Within DFT (r2SCAN), the La_Hf–V_O pair in ordered Hf0.5Zr0.5O2 (space group Pc, #7) (ordered alloy, lowest-energy configuration for each charge state) (remark: not checked against measurements) is found to have an E(+/0) - E_VBM of 3.12 eV, a ∂(ε(+1/0) − E_VBM)/∂P of 2 meV/GPa and a pressure coefficient of E_C − ε(+1/0) of 11 meV/GPa. Co on Ga's site in GaAl3P4 (space group P-43m) (an ordered alloy) was studied in hybrid DFT (HSE06) (remark: less sure for a partly filled d or f shell; a charge may not be stable; this method missed its lab check), where its E(+/0) - E_VBM equals 0.05 eV and its E_CBM - E(+/0) equals 2.26 eV. Within hybrid DFT (HSE06), the Fe_i defect in trigonal lithium niobate (remark: a lower state may be missing; a less sure level; less sure for a partly filled d or f shell; the host's gap is unsure; the guest may have taken a host atom's site; this method missed its lab check) is found to have an E(3+/2+) - E_VBM of 3.15 eV, an E_CBM - E(3+/2+) of 1.98 eV, an E(2+/+) - E_VBM of 4.45 eV and an E_CBM - E(2+/+) of 0.68 eV. Within r²SCAN with HSE06 band edges, the Si_S defect in cubic ordered ZnSe0.25S0.75 (space group P-43m, #215) (atomically ordered alloy) (remark: the host's gap may be too narrow) is found to have an E(0/-) - E_VBM of 1.69 eV, an E_CBM - E(0/-) of 1.34 eV, an E(-/2-) - E_VBM of 2.43 eV and an E_CBM - E(-/2-) of 0.61 eV. Within hybrid DFT (HSE06), the Ag_Cd defect in zinc-blende cadmium telluride (total magnetic moment 1 μB for q = 0 and 0 μB for q = -1) is found to have an E(0/-) - E_VBM of 0.16 eV and an E_CBM - E(0/-) of 1.36 eV. Measurements on CdTe (F-43m) find a defect level above the valence band of 108 meV, or 0.108 eV (for Ag, acceptor, substitutional, photoluminescence). Within DD-RSH-CAM, N on O's site in WO3 (space group P21/c) (on the 4e site with 2 W neighbours at a mean 1.97 Å) (remark: this method missed its lab check) is found to have an E(5+/-) - E_VBM of 2.51 eV and an E_CBM - E(5+/-) of 1.35 eV. Within PBEsol on r²SCAN geometries, Mo interstitial in a-SrTiO3 (mean of per-cell minimum-energy sites) (remark: not checked against measurements; a learned potential made the glass; this method may prefer other sites) is found to have an E(6+/5+) - E_VBM of 1.07 eV, an E(5+/4+) - E_VBM of 1.56 eV, an E(4+/3+) - E_VBM of 2.06 eV and an E(3+/+) - E_VBM of 2.34 eV. Within HISS, the C_N–V_Al pair in wurtzite aluminum nitride (space group P6_3mc, #186) (total magnetic moment 1 μB for q = -1 and 0 μB for q = -2) (remark: one charge is never the lowest (negative U); this method missed its lab check) is found to have an E(-/2-) - E_VBM of 2.90 eV and an E_CBM - E(-/2-) of 3.72 eV. Hf on Si's site next to Hf on Si's site in beta-Si3N4 (space group P63/m) (in its lowest form at each charge) was studied in DFT (r2SCAN) (remark: not checked against measurements), where its E(-/2-) - E_VBM equals 4.23 eV, its ∂(ε(-1/-2) − E_VBM)/∂P equals -6 meV/GPa and its pressure coefficient of E_C − ε(-1/-2) equals 20 meV/GPa. The Co_Al defect in monoclinic Al7BN8 (space group Cm, #8) (chemically ordered alloy, 4b site, 4 N neighbors, mean bond length 1.90 Å) was studied in r²SCAN with HSE06 band edges (remark: less sure for a partly filled d or f shell; an unsure finite-size correction; the host's gap may be too narrow; this method missed its lab check), where its E(3+/2+) - E_VBM equals 0.51 eV and its E_CBM - E(3+/2+) equals 4.58 eV. Within hybrid DFT (HSE06), the Be_Al defect in monoclinic YAl3N4 (yttrium aluminum nitride) (space group Cm, #8) (ordered-alloy cell, site 2a, N coordination number 4, mean interatomic distance to these N atoms 1.92 Å) (remark: the host's gap may be too narrow; not checked against measurements) is found to have an E(0/-) - E_VBM of 1.31 eV and an E_CBM - E(0/-) of 2.42 eV. Within HISS, Si on Ga's site next to interstitial F in InGaZnO4 (space group P2/m) (with its cations ordered, net spin 2 μB at charge +2 and 1 μB at charge +1) (remark: the same atoms are lower as another defect; the pair isn't bound at some charges; this method missed its lab check) is found to have an E(2+/+) - E_VBM of 0.64 eV and an E_CBM - E(2+/+) of 3.41 eV. Within DFT (r2SCAN), Au on Zn's site in zinc-blende ZnSe (space group F-43m) (net spin 1 μB at charge 0 and 0 μB at charge -1) (remark: this method missed its lab check) is found to have an E(0/-) - E_VBM of 0.51 eV and an E_CBM - E(0/-) of 1.36 eV. As measured, ZnSe (F-43m) has a defect level above the valence band of 550 meV (for Au, acceptor, approximate value, photoluminescence) and a defect level above the valence band of 550 meV, or 0.55 eV (for Au, acceptor, approximate value, unstrained ZnSe). The F_O defect in tetragonal hafnium silicate (space group I4_1/amd, #141) (total magnetic moment 1 μB for q = 0 and 0 μB for q = -1) was studied in HISS (remark: one charge is never the lowest (negative U); this method missed its lab check), where its E(0/-) - E_VBM equals 5.55 eV and its E_CBM - E(0/-) equals 2.66 eV. Vanadium (V, which isn't a vacancy) on Pb's site in PbZrO3 (space group Pbam) (on the 4h site with 8 O neighbours at a mean 2.73 Å) was studied in r²SCAN with HSE06 band edges (remark: less sure for a partly filled d or f shell; the host's gap is unsure; this method missed its lab check), where its E(3+/2+) - E_VBM equals 1.72 eV, its E_CBM - E(3+/2+) equals 2.14 eV, its E(2+/+) - E_VBM equals 2.03 eV, its E_CBM - E(2+/+) equals 1.83 eV, its E(+/0) - E_VBM equals 2.66 eV and its E_CBM - E(+/0) equals 1.20 eV. Interstitial Pd in cubic La2O3 (space group Ia-3) was studied in G0W0@r²SCAN + r²SCAN relaxation energies (remark: a lower state may be missing; less sure for a partly filled d or f shell; r2SCAN misplaces the host's 4f levels; a charge may not be stable; the host's gap may be too narrow; not converged with the cell's size; not checked against measurements), where its E(3+/2+) - E_VBM equals 1.03 eV. Interstitial Pd in rhombohedral BaTiO3 (space group R3m) was studied in hybrid DFT (HSE06) (remark: a lower state may be missing; less sure for a partly filled d or f shell; a charge may not be stable; the host's gap is unsure; this method missed its lab check), where its E(4+/3+) - E_VBM equals 0.25 eV, its E_CBM - E(4+/3+) equals 3.91 eV, its E(3+/2+) - E_VBM equals 0.28 eV and its E_CBM - E(3+/2+) equals 3.88 eV. The P_Si–P_Si pair in sinoite (disilicon dinitride oxide) (most stable geometry for each charge state) was studied in DD-r²SCAN (remark: the pair may not be bound; not checked against measurements), where its E(2+/0) - E_VBM equals 4.27 eV, its ∂(ε(+2/0) − E_VBM)/∂P equals 44 meV/GPa and its pressure coefficient of E_C − ε(+2/0) equals 19 meV/GPa. Within hybrid DFT (HSE06), the Mg_Hf–Nb_Hf pair in monoclinic hafnium oxide (space group P2_1/c, #14) (most stable geometry for each charge state) (remark: its two charges lie on unlike sites or axes; not checked against measurements) is found to have an E(-/2-) - E_VBM of 4.27 eV, a ∂(ε(-1/-2) − E_VBM)/∂P of 24 meV/GPa and a pressure coefficient of E_C − ε(-1/-2) of -23 meV/GPa. Within HISS, Mn on Y's site in cubic Y2O3 (space group Ia-3) (on the Y site with 6 O neighbours at a mean 2.28 Å, net spin 4 μB at charge 0 and 5 μB at charge -1) (remark: this method missed its lab check) is found to have an E(0/-) - E_VBM of 3.04 eV and an E_CBM - E(0/-) of 3.38 eV. The Li_B defect in cubic boron arsenide was studied in r²SCAN with HSE06 band edges, where its E(0/-) - E_VBM equals 0.47 eV, its E_CBM - E(0/-) equals 1.36 eV, its E(-/2-) - E_VBM equals 1.01 eV and its E_CBM - E(-/2-) equals 0.82 eV. Within DD-r²SCAN, the N_O–V_Zn pair in wurtzite zinc oxide (total magnetic moment 2 μB for q = -1 and 1 μB for q = -2) (remark: one charge is never the lowest (negative U)) is found to have an E(-/2-) - E_VBM of 1.91 eV and an E_CBM - E(-/2-) of 1.44 eV. Within DD-RSH-CAM, the Si_Sr defect in Aurivillius-phase strontium bismuth tantalate (space group Cmc2_1, #36) is found to have an E(2+/0) - E_VBM of 3.91 eV and an E_CBM - E(2+/0) of 0.52 eV. Within HSEsol, the S_As–V_Ga pair in CuAu-I ordered In0.5Ga0.5As (space group P-4m2, #115) (ordered alloy, lowest-energy configuration for each charge state) (remark: not checked against measurements) is found to have an E(0/-) - E_VBM of 0.02 eV, a ∂(ε(0/-1) − E_VBM)/∂P of -5 meV/GPa and a pressure coefficient of E_C − ε(0/-1) of 101 meV/GPa.